PhSH adsorbed on amorphous SiO2 with 2.1 OSiMe3 and 2.1 OH per nm², molecular adsorbate, areal density 0.69 nm⁻² by r²SCAN+rVV10 (remark: one small patch, and a learned potential made the glass) -> surface distortion energy 0.11 eV, distortion energy of the adsorbate, E_dist,ads 0.01 eV, ΔE_int of the deformed adsorbate and slab -0.74 eV, adsorption energy contribution from nonlocal vdW correlation -0.36 eV
HBr/NiAl(110) adsorption system with a bare substrate, molecular adsorbate, areal density 1.08 nm⁻² by r²SCAN+rVV10 (remark: at best metastable, as a reacted form is lower in r2SCAN+rVV10) -> surface distortion energy 0.00 eV, distortion energy of the adsorbate, E_dist,ads 0.04 eV, ΔE_int of the deformed adsorbate and slab -0.33 eV, adsorption energy contribution from nonlocal vdW correlation -0.12 eV, ΔZPVE upon adsorption -0.01 eV, largest harmonic wavenumber of the adsorbed species 1930 cm-1
SiMe4 adsorbed on hydroxylated monoclinic HfO2(-111), with 2.3 terminal OH, 2.3 bridging OH and 2.3 H2O per nm², molecular adsorbate, areal density 0.76 nm⁻² by r²SCAN+rVV10 -> surface distortion energy 0.05 eV, distortion energy of the adsorbate, E_dist,ads 0.03 eV, ΔE_int of the deformed adsorbate and slab -0.63 eV, adsorption energy contribution from nonlocal vdW correlation -0.36 eV
AsH3 adsorbed on β-Si3N4(0001) with 6.0 NH2 and 6.0 NH per nm², coverage 0.67 per nm², intact by r²SCAN+rVV10 -> surface distortion energy 0.01 eV, distortion energy of the adsorbate, E_dist,ads 0.00 eV, ΔE_int of the deformed adsorbate and slab -0.26 eV, adsorption energy contribution from nonlocal vdW correlation -0.15 eV, ΔZPVE upon adsorption 0.03 eV, largest harmonic wavenumber of the adsorbed species 2213 cm-1
NH3 adsorbed on H-terminated Ge(111), with one H on each top Ge atom, molecular adsorbate, areal density 0.80 nm⁻² by r²SCAN+rVV10 -> surface distortion energy 0.04 eV, distortion energy of the adsorbate, E_dist,ads 0.00 eV, ΔE_int of the deformed adsorbate and slab -0.20 eV, adsorption energy contribution from nonlocal vdW correlation -0.10 eV, ΔZPVE upon adsorption 0.05 eV, largest harmonic wavenumber of the adsorbed species 3575 cm-1
N2O/Si(111):CH3, with each top-layer Si bonded to a single CH3, molecular adsorbate, areal density 0.87 nm⁻² by r²SCAN+rVV10 (remark: at best metastable, as a reacted form is lower in r2SCAN+rVV10) -> surface distortion energy 0.00 eV, distortion energy of the adsorbate, E_dist,ads 0.00 eV, ΔE_int of the deformed adsorbate and slab -0.16 eV, adsorption energy contribution from nonlocal vdW correlation -0.10 eV, ΔZPVE upon adsorption 0.01 eV, largest harmonic wavenumber of the adsorbed species 2338 cm-1
ZrCl4 adsorbed on bare TiN(100), coverage 0.86 per nm², intact by r²SCAN+rVV10 -> surface distortion energy 0.83 eV, distortion energy of the adsorbate, E_dist,ads 2.55 eV, ΔE_int of the deformed adsorbate and slab -7.25 eV, adsorption energy contribution from nonlocal vdW correlation -0.71 eV, ΔZPVE upon adsorption 0.04 eV, largest harmonic wavenumber of the adsorbed species 329 cm-1
InMe3 adsorbed on bare α-Al2O3(0001), molecular adsorbate, areal density 0.73 nm⁻² by r²SCAN+rVV10 (remark: at best metastable, as a reacted form is lower in r2SCAN+rVV10) -> surface distortion energy 0.33 eV, distortion energy of the adsorbate, E_dist,ads 0.24 eV, ΔE_int of the deformed adsorbate and slab -1.69 eV, adsorption energy contribution from nonlocal vdW correlation -0.32 eV
CpH adsorbed on bare Ir(111), coverage 0.98 per nm², intact by r²SCAN+rVV10 -> surface distortion energy 0.30 eV, distortion energy of the adsorbate, E_dist,ads 2.40 eV, ΔE_int of the deformed adsorbate and slab -5.31 eV, adsorption energy contribution from nonlocal vdW correlation -0.63 eV
ZrCl4 on O-precovered Ru(0001) (quarter monolayer, hcp hollows, 2×2 periodicity), molecular adsorbate, areal density 0.99 nm⁻² by r²SCAN+rVV10 -> surface distortion energy 0.55 eV, distortion energy of the adsorbate, E_dist,ads 2.00 eV, ΔE_int of the deformed adsorbate and slab -5.43 eV, adsorption energy contribution from nonlocal vdW correlation -0.83 eV, ΔZPVE upon adsorption 0.02 eV, largest harmonic wavenumber of the adsorbed species 521 cm-1
SiCl4 adsorbed on AlN(0001), with NH2 on three in four of the top Al atoms and NH3 on the rest, coverage 1.00 per nm², intact by r²SCAN+rVV10 (remark: the slab has an unscreened polarization field; at best metastable, as a reacted form is lower in r2SCAN+rVV10) -> surface distortion energy 0.00 eV, distortion energy of the adsorbate, E_dist,ads 0.00 eV, ΔE_int of the deformed adsorbate and slab -0.40 eV, adsorption energy contribution from nonlocal vdW correlation -0.28 eV, ΔZPVE upon adsorption 0.01 eV, largest harmonic wavenumber of the adsorbed species 616 cm-1
Mo(CO)6 adsorbed at the bare (101) facet of anatase-phase TiO2, molecular adsorbate, areal density 0.86 nm⁻² by r²SCAN+rVV10 -> surface distortion energy 0.03 eV, distortion energy of the adsorbate, E_dist,ads 0.06 eV, ΔE_int of the deformed adsorbate and slab -0.96 eV, adsorption energy contribution from nonlocal vdW correlation -0.47 eV
OH adsorbed on bare monoclinic ZrO2(-111), coverage 0.75 per nm², intact by r²SCAN+rVV10 -> surface distortion energy 2.47 eV, distortion energy of the adsorbate, E_dist,ads 0.00 eV, ΔE_int of the deformed adsorbate and slab -4.37 eV, adsorption energy contribution from nonlocal vdW correlation -0.15 eV, ΔZPVE upon adsorption 0.15 eV, largest harmonic wavenumber of the adsorbed species 3774 cm-1
Zr(NMe2)4 adsorbed on bare Rh(111), coverage 1.01 per nm², intact by r²SCAN+rVV10 -> surface distortion energy 0.64 eV, distortion energy of the adsorbate, E_dist,ads 1.12 eV, ΔE_int of the deformed adsorbate and slab -5.90 eV, adsorption energy contribution from nonlocal vdW correlation -1.50 eV
Sn(NMe2)4 adsorbed on Si0.5Ge0.5(100)-(2×1), with one Cl on each dimer atom, molecular adsorbate, areal density 0.82 nm⁻² by r²SCAN+rVV10 (remark: the gap nearly closes, so it's sensitive to the cell and method; one random arrangement of the alloy) -> surface distortion energy 0.00 eV, distortion energy of the adsorbate, E_dist,ads 0.00 eV, ΔE_int of the deformed adsorbate and slab -0.58 eV, adsorption energy contribution from nonlocal vdW correlation -0.42 eV
1,2,4-triazole adsorbed on bare Cu(111), coverage 1.14 per nm², intact by r²SCAN+rVV10 -> surface distortion energy 0.08 eV, distortion energy of the adsorbate, E_dist,ads 0.03 eV, ΔE_int of the deformed adsorbate and slab -1.06 eV, adsorption energy contribution from nonlocal vdW correlation -0.30 eV